Calculated properties

Sr3RuO6 [R-3, rhombohedral], neutral Sr-site vacancy, 40-atom cell, from the pure elements; DFT (PBEsol); formation energy: 6.63 eV
TaNb3V2C3 [P3m1, trigonal], neutral vanadium-site vacancy (site 1 of 2), 36-atom cell, from the pure elements; HSE06 hybrid DFT (remark: doubtful: it includes the strain energy of another functional's geometry); formation energy: 4.78 eV
Y3CuAl3Ge2 [P31m, trigonal], neutral Al on the Ge site, 27-atom cell, from the pure elements; DFT-LDA (remark: doubtful: it includes the strain energy of another functional's geometry); formation energy: 0.84 eV
CaC4O4 [I41/amd, tetragonal], neutral O-site vacancy, 36-atom cell, from the pure elements; DFT (PBEsol); formation energy: 4.48 eV
TiRhAl5 [P4/mmm, tetragonal], neutral Al-site vacancy (12-fold site), 28-atom cell, from the pure elements; r2SCAN meta-GGA; formation energy: 1.77 eV
In7AlN8 [P3m1], neutral In vacancy (site 3 of 7), 48-atom cell, from the pure elements; r2SCAN meta-GGA; formation energy: 6.48 eV
Ti4Cu3Al [P4mm, tetragonal], neutral Ti-site vacancy (site 4 of 4), 32-atom cell, from the pure elements; HSE06 hybrid DFT (remark: doubtful: it includes the strain energy of another functional's geometry); formation energy: 2.77 eV
SnSTe [C2, monoclinic], neutral H interstitial, 24-atom cell, from the pure elements; r2SCAN+SOC (remark: doubtful: it includes the strain energy of another functional's geometry); formation energy: 0.12 eV